| Compound | Space group | System | Method | Remark | net magnetic moment μ [μ_B/atom] |
|---|---|---|---|---|---|
| cubic BaSrCrTaO6 | F-43m, cubic | at p = 4 GPa | DFT-PBEsol | not the ground state | 0.3 |
| VAuAl | P63/mmc | - | DFT-PBEsol | not the ground state | 0.5 |
| tetragonal CoNiIr4 | P4/mmm, tetragonal | - | DFT-PBEsol | - | 0.2 |
| tetragonal TiPd2Zn3 | P4mm, tetragonal | - | mBEEF | - | 0.1 |
| WNi3 | R-3m | - | DFT-PBEsol | - | 0.4 |
| tetragonal AgNi7 | P4/mmm, tetragonal | at the lattice parameters of AgCu7 | vdW-DF-cx | - | 0.5 |
| MnOs2Al3 | Cmmm | - | AM05 | - | 0.0 |
| tetragonal MoFe4 | I4/m, tetragonal | - | PBEsol+SOC | - | 1.7 |
| Mn3HgTe4 | P1 | -3% uniaxial strain along [010] | DFT-PBEsol | - | 0.0 |
| tetragonal MoCuAl2 | P4/mmm, tetragonal | - | DFT-r2SCAN | - | 0.2 |
| tetragonal Ag2CdVTe4 | I-42m, tetragonal | -1% uniaxial deformation along [001] | N12 | - | 0.1 |
| rhombohedral Ba2LaRuO6 | R-3, rhombohedral | - | vdW-DF-cx+U | not the ground state | 0.3 |